zinc-blende BN, substitutional C on the B site paired with substitutional Mg on the B site, charge 0, atom: Mg with 4 N at 1.81 to 1.84 Å, part of the defect
functional: r2SCAN ΔSCF
remark: such values missed their lab check, which had only other elements; the frozen core may make Mg's shifts 10 to 20% too large
Mg 2p XPS chemical shift vs. Mg on the B site (q = -1): 0.78 eV
Mg 2p BE shift due to initial-state effects, relative to the Mg-on-B defect at q = -1: 0.77 eV
final-state relaxation contribution to the Mg 2p BE shift (reference: Mg on the B sublattice at charge -1): 0.01 eV

rutile TiO2, substitutional Ga on the Ti site paired with substitutional Mg on the Ti site, charge -3, atom: Mg with 6 O at 2.02 to 2.05 Å, part of the defect
functional: HSE06 ΔSCF on r2SCAN geometries
remark: such values missed their lab check, which had only other elements; the frozen core may make Mg's shifts 10 to 20% too large
Mg 2p XPS chemical shift vs. Mg on the Ti site (q = -2): -0.11 eV

zinc-blende GaAs (F-43m), substitutional Mg on the Ga site paired with a vacancy on the As sublattice, charge -2, atom: Mg with 3 As at 2.61 to 2.72 Å and 2 Ga at 2.89 to 3.30 Å, part of the defect
functional: HSE06 ΔSCF on r2SCAN geometries
remark: such values missed their lab check, which had only other elements; one k-point can split like atoms by about 0.3 eV; the frozen core may make Mg's shifts 10 to 20% too large
Mg 2p XPS chemical shift vs. Mg on the Ga site (q = -1): 0.57 eV

alpha-Al2O3 (R-3c), substitutional Hf on the Al site paired with substitutional Mg on the Al site, charge 0, atom: Mg with 6 O at 1.90 to 2.14 Å, part of the defect
functional: r2SCAN ΔSCF
remark: such values missed their lab check, which had only other elements; the frozen core may make Mg's shifts 10 to 20% too large
Mg 2p XPS chemical shift vs. Mg on the Al site (q = -1): 0.57 eV
Mg 2p BE shift due to initial-state effects, relative to the Mg-on-Al defect at q = -1: 0.61 eV
final-state relaxation contribution to the Mg 2p BE shift (reference: Mg on the Al sublattice at charge -1): -0.04 eV

monoclinic ZrO2 (P21/c), Hf on Zr's site next to Mg on Zr's site, charge 0, atom: Mg with 7 O at 2.03 to 2.35 Å, part of the defect
functional: PBEsol ΔSCF on r2SCAN geometries
remark: such values missed their lab check, which had only other elements; the frozen core may make Mg's shifts 10 to 20% too large
Mg 2p XPS chemical shift vs. Mg on the Zr site (q = -2): 0.42 eV